First-principles data

formula, symmetry, method, result
Fe2TeSe, P4mm, r2SCAN+rVV10, "sizes of spin moments (with spin-orbit coupling, Fe) 3.07 μB"
Fe2Ni2Ir5, C2/m, r2SCAN, "sizes of spin moments (with spin-orbit coupling, Fe) 3.15 μB; sizes of spin moments (with spin-orbit coupling, Ni) 0.73 μB"
RbRa2Ni2F9, R3m, r2SCAN+U, "sizes of spin moments (with spin-orbit coupling, Ni) 1.72 μB"
MnPdTe4, C2/m, r2SCAN+rVV10, "sizes of spin moments (with spin-orbit coupling, Mn) 3.70 μB; sizes of spin moments (with spin-orbit coupling, Te) 0.11 μB"
TlNiCl3, P63/mmc, r2SCAN+U, "sizes of spin moments (with spin-orbit coupling, Ni) 1.66 μB"
Ra2MnPaO6, I4/mmm, r2SCAN+U, "sizes of spin moments (with spin-orbit coupling, Mn) 3.38 μB"
TaFeIr2, P4/mmm, r2SCAN, "sizes of spin moments (with spin-orbit coupling, Fe) 2.70 μB"
Yb2GaAsO6, C2/m, r2SCAN, "sizes of spin moments (with spin-orbit coupling, Yb) 0.22 μB"
YScSbTe, R3m, r2SCAN+rVV10, "sizes of spin moments (with spin-orbit coupling, Y) 0.17 μB; net spin moment (with spin-orbit coupling) 0.57 μB per formula unit"
BaCuFeAmO5, P4mm, r2SCAN+U, "sizes of spin moments (with spin-orbit coupling, Cu) 0.39 μB; sizes of spin moments (with spin-orbit coupling, Fe) 3.69 μB; sizes of spin moments (with spin-orbit coupling, Am) 5.19 μB"
EuSn(AsO4)2, C2/m, r2SCAN, "sizes of spin moments (with spin-orbit coupling, Eu) 6.63 μB"
FrAmPo2, R-3m, r2SCAN+rVV10, "sizes of spin moments (with spin-orbit coupling, Am) 6.17 μB; sizes of spin moments (with spin-orbit coupling, Po) 0.11 μB"